r2SCAN+rVV10 gives a Pt atom (in C9H15Pt; bonded to 8 C) of the adsorbed product of the step Pt(MeCp)Me3 → C9H15Pt* + H* (Pt(MeCp)Me3 dissociates at a C-H bond of the ring's methyl) on Pt(111) with one fcc-bound O atom per four top-layer Pt atoms (2×2 periodicity) (adsorbed at an areal density of 0.94/nm²) (remark: the program warned about the relaxation's electronic state; the product may have lower forms) a shortest Pt–C bond of 2.05 Å, a maximum bond distance r_max(Pt–C) of 2.48 Å and a Δz above the uppermost heavy atom of the adsorbate-free surface of 3.5 Å.